Computed values

We ran LDA on a (001) slab of monoclinic Cs1 O2 Sb1 (C2/c) (t_film = 4.7 Å) (remark: doubtful: it includes the strain energy of another functional's geometry) and found that its surface energy is 0.4 J m⁻².

We ran GGA-PBEsol on a (100) slab of tetragonal Ag1 In1 Se2 (P4/nmm) (t_film = 3.9 Å) and found that its ⟨d_NN⟩ is 2.541 Å, its distance between the top and bottom atomic planes of the slab is 3.106 Å and its minimum distance between any two atoms is 2.502 Å.

We ran HSE06 on a (11-20) slab of hexagonal diamond Si (P63/mmc) (7.6 Å thick hydrogen-passivated film) and found that its E_vac − E_CBM is 3.0 eV.

When a (110) slab of tetragonal Al1 In1 N5 Sc3 (I4mm) (t_film = 6.7 Å) is calculated with GGA-PBEsol, the surface energy is 1.1 J m⁻².

We ran GGA-PBE on tetragonal Co6 Fe1 Mn1 Ni6 Pt2 (I-42m) and found that its DOS near E_F (about ±0.4 eV) is 1.237 states/eV per atom, its spin polarisation near the Fermi level is -36.85 % and its highest spin magnetic moment among all atomic sites is 2.795 Bohr magnetons.

We ran PET-OMat-S (machine-learned potential) on monoclinic Al2 Ga1 In3 N6 (C2/m) and found that its Voigt–Reuss–Hill shear modulus is 101.4 GPa, its modulus of elasticity (Hill average) is 257.9 GPa, its max. Γ phonon freq. (computed cell) is 561.6 1/cm and its excess enthalpy over a mechanical mixture of R-3m InAlN2 and R-3m InGaN2 is 3.834 meV atom⁻¹.

When substitutional La on the Na site in cubic Cu2 Na1 (Fd-3m) (substituted fraction x = 1/8) is calculated with GGA-PBEsol, the DOS near E_F (about ±0.4 eV) is 0.347 states/eV per atom.

When substitutional Cl on the Se site in monoclinic In2 S2 Se1 (Cc) (25% Cl-doped) is calculated with r²SCAN, the net spin magnetic moment per cell is 0.926 Bohr magnetons and the highest spin magnetic moment among all atomic sites is 0.205 Bohr magnetons.

As measured, bulk LaGaO3 (orthorhombic perovskite, Pnma) has a band gap of 4.4 eV. We ran GGA-PBEsol on a (001) slab of orthorhombic perovskite LaGaO3 (t_film = 11.0 Å) and found that its calculated E_gap is 2.5 eV.

We ran HSE06 on neutral antisite Al on the Sb sublattice in monoclinic Al3 As1 Sb2 (Cm) (30-atom supercell at -1% (001) epitaxial strain) and found that its highest spin magnetic moment among all atomic sites is 0.025 Bohr magnetons.

We ran PBE+D3(BJ) on monoclinic Hf3 S1 Se2 Te3 (Cm) and found that its calculated E_gap is 0.0 eV.

When a (010) slab of orthorhombic N3 Nb2 Ti1 (Cmcm) (t_film = 7.6 Å) is calculated with vdW-DF-C09, the DOS near E_F (about ±0.2 eV) is 0.469 states/eV per atom.

We ran GGA-PBEsol on a neutral missing Sb atom in cubic As1 In4 Sb3 (P-43m) (32-atom supercell) and found that its calculated gap between the highest occupied and lowest unoccupied levels is 0.000 eV.

We ran r²SCAN on the (11-20) surface of Al2NP (P3m1) (6.9 Å film) and found that its E_vac − E_CBM is 3.5 eV.

When a slab cut parallel to the (101) plane of Al1 Th2 (approximately 9 Å thick, with Ga on the outermost Al sites) is calculated with GGA-PBEsol, the ⟨d_NN⟩ is 3.009 Å, the geometric thickness (center to center of the outermost atoms) is 7.206 Å and the nearest-neighbour distance from a substitution site to the rest of the slab is 2.798 Å.

We ran SCAN on ZrTaN2 (P-6m2) and found that its DOS near E_F (about ±0.4 eV) is 0.353 states/eV per atom.